Compound  Case  Method  Remark  Result
Al at the [001] Σ13 (510) symmetric tilt grain boundary in bcc Mo  solute at its minimum-energy site, area per solute 0.76 nm²  DFT-r2SCAN  -  shortest Al-Mo distance from the solute 2.56 Å; net Bader charge of the Al solute 1.22 e; aluminum solute atomic volume from Voronoi analysis 15.8 Å³
Al-segregated Mo(001)/TiN(001) coincidence interface  most favorable segregation site, 1 solute per 0.79 nm², supercell with 8:9 surface cells, rotation angle 45°, in-plane strains in TiN of -0.7% and -0.7%  DFT-r2SCAN  an idealized interface, with no sites tried inside the TiN  shortest Al-Mo distance from the solute 2.62 Å; shortest Al-Ti distance from the solute 2.68 Å; shortest Al-N distance from the solute 3.52 Å; net Bader charge of the Al solute 0.71 e; aluminum solute atomic volume from Voronoi analysis 15.1 Å³